Calculated properties

Task: estimate the r2SCAN+U result for triclinic MnV3(PO4)6 (space group P1, no. 1).
Answer: O 2p electron count per atom (filled states) 4.9 and barycentre of the filled part of the O 2p band referenced to the valence band edge Ev -3.94 eV

Q: What does r2SCAN give for tetragonal YAg2SnS4 (space group I-4m2, no. 119)?
A: The luminous transmittance T_lum for a 10 nm thin film is 65 %, the energy width ΔE of the hyperbolic window is 0.71 eV and the average imaginary part of the interband relative permittivity (800–2500 nm) is 2.3.

Q: What does r2SCAN+U give for cubic CsMg4Mn6O15 (space group Im-3m, no. 229)?
A: The magnetic moment is 0.81 μB/atom.

Task: estimate the r2SCAN result for the 121Sb Mössbauer spectrum of Ni2Sb3 (space group R-3c).
Answer: Sb isomer shift relative to InSb -0.71 mm/s, eQV_zz(Sb) -7.46 mm/s, main component Vzz of the EFG tensor at Sb 17.0 ×10²¹ V/m² and asymmetry parameter of the electric field gradient at Sb 0.40

Task: estimate the r2SCAN result for monoclinic Rb4ThO4 (space group C2/m, no. 12).
Answer: electron effective mass mn* (density of states) 0.69 m₀, conduction band effective density of states Nc at 300 K 1.4e+19 per cm³, energy offset of the second conduction band from the first 2.55 eV, valence-band hole effective mass 4.0 m₀, m*_DOS,h 5.8 m₀ and effective valence band density of states (300 K) 3.5e+20 per cm³

Q: What does r2SCAN+rVV10 give for monoclinic HgNO2 (space group P2_1/c, no. 14)?
A: The me*[010] is 2.1 m₀, the effective electron mass at 3° to the c direction is 2.3 m₀ and the CB effective mass me* at 3° from the a* direction is 2.6 m₀.

Task: estimate the r2SCAN with spin–orbit coupling result for rhombohedral LiAgMn2Cl6 (space group R3, no. 146).
Answer: magnetocrystalline anisotropy energy per unit volume -0.026 MJ/m³ and MAE -0.017 meV per magnetic atom

Q: What does r2SCAN give for Na3PaZr2Se6 (space group P-1)?
A: The absolute local spin moment on Pa including SOC is 0.86 Bohr magnetons and the absolute local spin moment on Zr including SOC is 0.54 Bohr magnetons.

Q: What does r2SCAN give for orthorhombic La2CuSn3 (space group Fmmm, no. 69)?
A: The heat of formation is -0.70 eV per atom.

Q: What does r2SCAN with spin–orbit coupling give for monoclinic Li3Mg2TaO6 (space group C2/m, no. 12)?
A: The SOC-induced valence-band spin splitting is 0.00 meV, the VB spin-splitting coefficient α is 0.00 eV Å, the SOC-induced conduction-band spin splitting is 0.00 meV and the linear spin-splitting coefficient of the conduction band is 0.00 eV Å.

Q: What does r2SCAN give for cubic MgZrRhAl (space group F-43m, no. 216)?
A: The avg. Bader vol. (Mg) is 5.6 Å3, the avg. Bader vol. (Zr) is 15.5 Å3, the avg. Bader vol. (Rh) is 29.7 Å3 and the avg. Bader vol. (Al) is 15.6 Å3.

Task: estimate the r2SCAN result for La4SnGeN (space group Cmcm).
Answer: net spin magnetisation including spin-orbit coupling 0.48 μB per formula unit